| Formula | Space group | System | Method | Remark | Result |
|---|---|---|---|---|---|
| diamond-cubic Ge | Fd-3m | As on Ge's site next to B on Ge's site, at the measured lattice, charge 0, C3v symmetry | DFT (r2SCAN) | - | mean B–Ge distance over 3 neighbors of the defect B atom in a 64-site cell with one k-point 2.159 Å; total spin moment m<sub>spin</sub> 0 Bohr magnetons |
| O-vacancy defect near the interface of an amorphous ZrO<sub>2</sub> film on amorphous SiO<sub>2</sub> | - | 5.6 Å into the amorphous SiO2 from interface 2, at a site bonded to 2 Si | DFT (r2SCAN) | one site in one model; a metastable level in HSE06; includes a wider rearrangement of the stack; not converged with the cell's size; the same calculation in HSE06 missed its lab check | E(+2/+1) − E<sub>V</sub>, with E<sub>V</sub> of amorphous ZrO<sub>2</sub> 2.20 eV |
| β-Si<sub>3</sub>N<sub>4</sub> (0001) facet functionalized with NH<sub>2</sub> at 6.0/nm² and NH at 6.0/nm² | - | C atom (in C12H29N3Ta; bonded to 3 H and C; one of 7 alike) of the adsorbed product of the step N-H* + Ta(NtBu)(NEt2)3 → N-Ta(NtBu)(NEt2)2* + HNEt2, coverage 0.67 per nm² | r2SCAN ΔSCF on r2SCAN+rVV10 geometries | not checked against measurements; the product may have lower forms | core-level C 1s binding-energy shift (relative to C bonded to 3 H and C in gaseous Ta(NtBu)(NEt2)3, C-C 1.53 Å) -0.68 eV; initial-state part of the C 1s shift (relative to C bonded to 3 H and C in gaseous Ta(NtBu)(NEt2)3, C-C 1.53 Å) 0.01 eV; final-state (screening) part of the C 1s shift (relative to C bonded to 3 H and C in gaseous Ta(NtBu)(NEt2)3, C-C 1.53 Å) -0.69 eV |
| Si(111) capped by a monolayer of Cl, one on each topmost Si | - | etch step Cl(g) → Cl (on the site's own Si), with the surface's Si-Si and Si-Si (the named bond) parted, and Si-Cl formed (the first reaction of Cl• near the Si-Si back bond of (*Si)2SiCl2; once the site has reacted with 1 Cl2), 1.15 nm² cell | transition-state theory on r2SCAN+rVV10 | this method missed its lab check on barriers; an adsorbed atom starts beneath the surface; another bond may react more easily; includes the strain of a crowded layer; semilocal DFT tends to lower or remove radicals' barriers; without the halogen atom's spin-orbit coupling | base-10 logarithm of the forward rate per unoccupied site in s⁻¹, from the gas at 1 Torr, 600 °C 4.7 |
| the reaction MoOCl4* → MoOCl3* + Cl* on Mo(321) precovered with 10.8 H per nm² | - | 1.11 nm² cell | rev-vdW-DF2 | this method missed its lab check on clean surfaces' barriers; any barrier to entering the layer is left out | transition-state level on the energy profile, with the gas-phase reactant as zero -5.18 eV |
| amorphous 2:3:1 indium-gallium-zinc oxide | - | O atom (bonded to 1 In, 2 Ga and 1 Zn; 3.74 Å from the defect) at an O vacancy with one H 5.5 Å away (charge +1; as H on metal; the missing O was bonded to 1 In and 2 Ga; the metals nearest to the vacant site are Ga at 1.8 Å, Ga at 2.1 Å, In at 2.3 Å, Ga at 2.8 Å and Ga at 3.3 Å) | HSE06 on r2SCAN geometries | such values missed their lab check; a learned potential made the glass | C_Q (e²qQ/h) of ¹⁷O 4.22 MHz |
| slab model of the monoclinic ZrO<sub>2</sub> (-111) surface (P21/c, free-standing, 6 cation layers) | - | with 2 H2O taken up on each face, doped with 2 La for Zr and 1 O vacancy per 44 Å² cell, dopants in the middle layers | one-shot HSE06 on r2SCAN+rVV10 orbitals and geometries | not checked against measurements; sensitive to the arrangement of H; the k-mesh can miss a band edge | ionisation energy on the higher-vacuum-level side 7.46 eV; IE (lower-E<sub>vac</sub> face) 7.15 eV; electron affinity E<sub>ea</sub> of the termination with the higher vacuum energy 2.53 eV; electron affinity χ at the face with the lower vacuum level 2.22 eV; theoretical band-gap energy (counting any surface states) 4.93 eV |
| the aqueous half-reaction [Cr(NH3)(H2O)5]³⁺ + e⁻ ⇌ [Cr(NH3)(H2O)5]²⁺ | - | - | ωB97M-V/SMD//B3LYP-D4 with 12 explicit outer waters | the method's mean absolute error on like measurements is 0.19 V | standard potential E° vs. SHE -0.49 V |